{"formula": "GeSb₂Te₄", "case": "atomically thin sheet", "xc": "WC", "ionisation energy [eV]": 4.97}
{"formula": "PbZnSe₂", "case": "atomically thin sheet, +1.5% biaxial strain in its plane", "xc": "PBE", "remark": "doubtful", "ionisation energy [eV]": 6.05}
{"formula": "WMoSe₄", "case": "atomically thin sheet, on the lattice of WMoS4", "xc": "PBEsol", "ionisation energy [eV]": 5.11}
{"formula": "WMo₂S₆", "case": "atomically thin sheet, +0.8% biaxial strain in its plane", "xc": "HSE06@PBE", "ionisation energy [eV]": 6.06}
{"formula": "In3GaTe4", "case": "sheet, +3% biaxial strain in its plane", "xc": "HSE06", "ionisation energy [eV]": 5.71}
{"formula": "HgI2", "case": "sheet", "xc": "PBE", "ionisation energy [eV]": 6.24}
{"formula": "CdSn₅O₆", "case": "atomically thin sheet, on the lattice of MgSn5O6", "xc": "PBE0@PBE", "remark": "doubtful", "ionisation energy [eV]": 5.97}
{"formula": "HfNBr", "case": "sheet", "xc": "HSE06@PBE", "ionisation energy [eV]": 6.95}
{"formula": "GaTe", "case": "atomically thin sheet", "xc": "r²SCAN", "ionisation energy [eV]": 5.52}
{"formula": "Bi₂Se₂Te", "case": "atomically thin sheet, -1% biaxial strain in its plane", "xc": "HSE06@PBE", "ionisation energy [eV]": 6.22}
{"formula": "CdCl₂", "case": "atomically thin sheet, +0.8% biaxial strain in its plane", "xc": "PBE", "ionisation energy [eV]": 8.18}
{"formula": "ZrSSe", "case": "atomically thin sheet, on the lattice of PtSSe", "xc": "WC", "remark": "doubtful", "ionisation energy [eV]": 5.49}
{"formula": "InGaS2", "case": "sheet, on the lattice of InGaSe2", "xc": "LDA", "remark": "doubtful", "ionisation energy [eV]": 6.34}
{"formula": "AsSbS₃", "case": "atomically thin sheet", "xc": "PBEsol", "remark": "doubtful", "ionisation energy [eV]": 5.87}
{"formula": "PbO", "case": "atomically thin sheet", "xc": "WC", "ionisation energy [eV]": 4.59}
{"formula": "Sn₃MgO₄", "case": "atomically thin sheet, +1.5% biaxial strain in its plane", "xc": "RPBE+D3(BJ)", "remark": "doubtful", "ionisation energy [eV]": 4.46}
{"formula": "As₂Te₃", "case": "atomically thin sheet", "xc": "TPSS", "ionisation energy [eV]": 4.71}
{"formula": "InCl₃", "case": "atomically thin sheet", "xc": "PBE0@PBE", "ionisation energy [eV]": 9.57}
{"formula": "In₂TeSe", "case": "atomically thin sheet, -1% uniaxial strain in its plane, at right angles to a shortest lattice vector", "xc": "r²SCAN", "remark": "doubtful", "ionisation energy [eV]": 5.58}
{"formula": "CaMg₂I₆", "case": "atomically thin sheet", "xc": "PW91", "ionisation energy [eV]": 6.46}
{"formula": "NiSnO₂Cl₂", "case": "atomically thin sheet, +1.5% uniaxial strain along a shortest lattice vector, other dimensions held", "xc": "rSCAN", "remark": "doubtful", "ionisation energy [eV]": 4.86}
{"formula": "Bi2Se3", "case": "sheet", "xc": "HSE06@PBE", "ionisation energy [eV]": 6.34}
{"formula": "W2Se3Te", "case": "sheet, +1.5% uniaxial strain in its plane, at right angles to a shortest lattice vector", "xc": "r²SCAN", "remark": "doubtful", "ionisation energy [eV]": 5.41}
{"formula": "CrPS₄", "case": "atomically thin sheet, -1% biaxial strain in its plane", "xc": "PBEsol", "ionisation energy [eV]": 5.58}